We ran r2SCAN+rVV10 on 2,2,6,6-tetramethyl-3,5-heptanedione (enol) adsorbed on amorphous SiO2 with 4.1 Si-CH3 per nm² (0.34 intact molecules per nm²) (remark: one small patch, and a learned potential made the glass; at best metastable, as a reacted form is lower in r2SCAN+rVV10) and found that its deformation energy of the surface is 0.03 eV, its molecular deformation energy on adsorption is 0.04 eV, its interaction energy of adsorbate and substrate frozen in their adsorbed geometries is -0.78 eV and its E_c^nl contribution to E_ads is -0.60 eV.

When F2 on hydroxylated monoclinic HfO2(-111) with 2.3 terminal and 2.3 bridging OH per nm² (0.76 intact molecules per nm²) is calculated with r2SCAN+rVV10 (remark: at best metastable, as a reacted form is lower in r2SCAN+rVV10), the deformation energy of the surface is 0.03 eV, the molecular deformation energy on adsorption is 0.07 eV, the interaction energy of adsorbate and substrate frozen in their adsorbed geometries is -0.35 eV, the E_c^nl contribution to E_ads is -0.11 eV, the change in zero-point energy upon adsorption is 0.01 eV and the largest harmonic wavenumber of the adsorbed species is 732 1/cm.

When Zr(NMe2)4 adsorbed on bare α-Al2O3(0001) (0.73 intact molecules per nm²) is calculated with r2SCAN+rVV10, the deformation energy of the surface is 1.48 eV, the molecular deformation energy on adsorption is 3.72 eV, the interaction energy of adsorbate and substrate frozen in their adsorbed geometries is -11.59 eV and the E_c^nl contribution to E_ads is -1.07 eV.